Calculations on Y on Hf's site next to Y on Zr's site in HfZrO4 in Pc (polar orthorhombic phase, Hf and Zr in alternate (001) planes, charge -1, spin 1/2, about C1 symmetry, nucleus: Zr with 7 O at 1.98 to 2.26 Å, 3.09 Å from the atom with the most spin) with DFT-HSE06 (remark: this charge is never the stable one; the isotropic part lacks core polarization) yield a ⁹¹Zr anisotropic hyperfine coupling constant b (A∥ = a + 2b) of -0.24 MHz.
With DFT-HSE06, we obtain for Cl on O's site next to Sr on Zr's site in monoclinic ZrO2 in P21/c (charge -2, spin 1/2, on the O site with 3 Zr at a mean 2.09 Å, about C1 symmetry, nucleus: Zr with 7 O at 2.06 to 2.30 Å, 3.09 Å from the atom with the most spin) (remark: hardly checked against measurements for such a metal; the orbital term is left out, and may be large; the isotropic part lacks core polarization) a ⁹¹Zr anisotropic hyperfine coupling constant b (A∥ = a + 2b) of -7.39 MHz.